DFT results

GeSb₃ in R-3m by PBEsol → volume 27.3 Å³/atom
Ga₈As₅N₃ in I4/mmm by PET-OMat-S (machine-learned potential) → volume 16.3 Å³/atom
IrPtSi in P4/nmm by PBEsol → volume 14.7 Å³/atom
Ga₅As₂Sb₃ in Cm, neutral arsenic vacancy (site 1 of 2), 30-atom cell by PBEsol → theoretical energy gap between occupied and unoccupied states 0.000 eV
TaMn₄Al₃ in P4/mmm by PBEsol → ΔEf -0.22 eV/atom
HfSn₂PtS₈ in P3m1, bromine incorporated on the sulfur sublattice (site 6 of 8), 1 in 24 by r2SCAN (remark: doubtful: it includes the strain energy of another functional's geometry) → substitution energy 0.32 eV
Ti₄Mn₁₆Al₃Ga in P-43m by PET-OMat-S (machine-learned potential) → volume 12.4 Å³/atom
BaTaRhO6 in P312, (11-20) surface, 7.9 Å film by r2SCAN → largest atomic spin magnetic moment 0.367 μB
Ta₂Fe₃Co in P6₃/mmc by PBEsol → density of states within about 0.4 eV of the Fermi energy 1.246 states/eV per atom, near-EF spin polarization 5.64 %, arithmetic mean of the Voigt and Reuss shear moduli 116.1 GPa, E_VRH 302.0 GPa, C11 445.4 GPa, C12 184.8 GPa
Hf₂Pd₃In in P-3m1, (10-10) facet, 12.0 Å film by WC → workfunction 3.92 eV
MgAg₆Bi in P-6m2, neutral antisite bismuth on the silver sublattice (site 2 of 2), 24-atom cell by vdW-DF-cx → density of states within about 0.4 eV of the Fermi energy 0.310 states/eV per atom
Ti₄CuZn in P4/mmm, (110) facet, 4.1 Å film by r2SCAN → mean NN distance 2.576 Å, slab thickness between the outermost nuclei 3.306 Å, minimum nearest-neighbour distance 2.488 Å
AuCoS₂ in R-3m, (10-10) facet, 3.8 Å film by PBEsol+SOC → largest atomic spin magnetic moment 0.472 μB, maximum absolute site-resolved orbital moment m_orb 0.038 μB
Zr₂BiO₂ in I4/mmm, (101) facet, 10.6 Å film by LDA (remark: doubtful: it includes the strain energy of another functional's geometry) → surface formation energy 1.43 J/m2
BiGaTeO₆ in P312, (11-20) facet, 5.2 Å film by TM → electron affinity χ 4.64 eV
VCd₃Ga₃ in R-3m by HSE06 → density of states within about 0.4 eV of the Fermi energy 0.318 states/eV per atom, highest Gamma-point phonon wavenumber of the calculated cell 249.6 cm-1
BeHg2Te3 in Cmc21 by PBEsol (remark: without LO-TO splitting) → highest phonon wavenumber at q = 0 (without LO–TO splitting) 448 cm-1
Sc₅As₄Se in I4/m, (110) facet, 12.1 Å film by r2SCAN → density of states within about 0.2 eV of the Fermi energy 0.221 states/eV per atom
NbNi2Al in P4/mmm by PBEsol+DMFT → largest paramagnetic-state d-shell local moment at long times 0.131 μB, largest instantaneous d-shell magnetic moment 1.740 μB, quasiparticle mass renormalisation 1.247
Ti2VSi3 in Amm2, neutral Si-on-Ti antisite (site 1 of 2), 36-atom cell, from the pure elements by HSE06 (remark: doubtful: it includes the strain energy of another functional's geometry) → formation enthalpy 0.87 eV
InAl₅Sb₆ in P3m1, neutral aluminum vacancy (site 1 of 5), 48-atom cell by r2SCAN → average nearest-neighbor outward relaxation at the defect site -0.159 Å, maximum host-atom displacement Δr_max 0.181 Å
Mg₂Y in I4₁/amd by SevenNet-0 (machine-learned potential) → C44 17.48 GPa, Voigt-Reuss-Hill Poisson ratio ν_VRH 0.387
Hf3Si2 in P4/mbm, As substituting for Si, 1 in 12 by r2SCAN → substitution energy -0.40 eV
RuNi₂Al₃ in P4/mmm, (101) facet, 5.6 Å film by HSE06 → workfunction 4.49 eV
Y2NBi in P4/nmm by HSEsol → theoretical energy band gap 0.00 eV
Ta₃AlB₈ in P6/mmm, titanium incorporated on the tantalum sublattice (site 1 of 2), 1 in 12 by r2SCAN+SOC (remark: doubtful: it includes the strain energy of another functional's geometry) → substitution energy -1.69 eV
Ti₂VC₂ in C2/m by PET-OMAD-S (machine-learned potential) → bulk modulus K 192 GPa
SrNi4In2 in I4/mcm, (101) surface, 13.8 Å film by PBEsol → surface formation energy 1.25 J/m2
MnSn in P6/mmm, (10-10) facet, 12.3 Å film by r2SCAN → surface formation energy 0.90 J/m2
FrLuS2, (11-20) film, about 8 Å thick (on the ordered crystal's own axes), with K for the outermost Fr by HISS → theoretical energy band gap 3.57 eV
FeSi-type cobalt monosilicide, indium incorporated on the cobalt sublattice, 1 in 16 by SOGGA11 → theoretical energy gap between occupied and unoccupied states 0.000 eV
CaLaGaSi in Amm2, germanium incorporated on the silicon sublattice, 1 in 7 by LDA → density of states within about 0.4 eV of the Fermi energy 0.548 states/eV per atom